{"formula": "hexagonal GdInO₃ (gadolinium indate)", "sg": "P6₃cm", "case": "Zr(In) defect, 1/6 substitution", "xc": "DFT-PBEsol", "a-axis length [Å]": 6.345, "c-axis length [Å]": 12.34, "⟨d⟩ from the doped site to its 5 NNs [Å]": 2.040, "relative change in mean atomic volume [%]": 0.677}
{"formula": "I2 Nb1 Se2", "case": "V(Se)[0] defect (site 1 of 2) in a sheet, 30-atom supercell, referenced to the pure elements", "xc": "DFT-HSE06", "remark": "doubtful: it includes the strain energy of another functional's geometry", "defect formation energy [eV]": 0.57}